First-principles data

Compound; Symmetry; Theory; net magnetization [μB per atom]
Li₄OI₂; P4/mmm; PBE; 0.00
Ni3Cd2S2; R-3m; r²SCAN; 0.00